LiLa2AuO2Te2 (space group No. 115); DD-RSH-CAM; calculated electronic band gap: 2.35 eV